Calculated properties

Si(100)-(2×1):F with one F per dimer atom, etch step (*Si)2(*SiF)Si• + CH3Cl(g) → (*Si)2(*SiF)SiCl + CH3(g) (the dangling bond taking Cl from CH3Cl), cell area 1.18 nm² by r²SCAN+rVV10 -> change in the cell's outward dipole (at the transition state, from the surface before the step) 0.39 e Å, Hirshfeld charge of the reacting Si atom (at the transition state) 0.05 e, Hirshfeld charge of the reacting C atom (at the transition state) -0.06 e, Hirshfeld charge of the reacting Cl atom (at the transition state) -0.03 e, change in the cell's outward dipole (after the step, with any gaseous product gone, from the surface before the step) -0.06 e Å